Calculated properties

When the Ta–Si complex (Ta_Hf–Si_Hf) in monoclinic HfO2 (P21/c) (charge 0, spin 1/2, about C1 symmetry, nucleus: Ta with 7 O at 1.97 to 2.24 Å, part of the defect, 4.0 Å from the atom with the most spin) is calculated with DD-PBE0 on HSE06 geometries (remark: transition-metal guests' couplings missed their lab check; the PAW potential made test molecules' isotropic parts too large; the isotropic part lacks core polarization), the ¹⁸¹Ta isotropic hyperfine constant a is -14.0 MHz.

We ran DD-PBE0 on HSE06 geometries on the Ta–Al complex (Ta_Zr–Al_Zr) in monoclinic ZrO2 (charge +1, spin 1/2, about C1 symmetry, nucleus: Ta with 7 O at 1.95 to 2.26 Å, part of the defect, 4.04 Å from the atom with the most spin) (remark: transition-metal guests' couplings missed their lab check; a lower, rearranged state exists; the PAW potential made test molecules' isotropic parts too large; the isotropic part lacks core polarization) and found that its ¹⁸¹Ta isotropic hyperfine constant a is 0.86 MHz.

When the Ta–F complex (Ta_Hf–F_O) in hafnium zirconium oxide (HfZrO4) (Pc) (polar orthorhombic phase, Hf and Zr in alternate (001) planes, charge -1, spin 1/2, on the O site with 2 Hf and 2 Zr at a mean 2.19 Å, about C1 symmetry, nucleus: Ta with 6 O at 1.99 to 2.42 Å and 1 Zr at 2.91 Å, part of the defect and with the most spin) is calculated with PBEsol on HSE06 geometries (remark: transition-metal guests' couplings missed their lab check; this charge is never the stable one; much of the isotropic part may be the PAW potential's error; the PAW potential made test molecules' isotropic parts too large; the orbital term is left out, and may be large; the isotropic part lacks core polarization), the ¹⁸¹Ta isotropic hyperfine constant a is -55.3 MHz.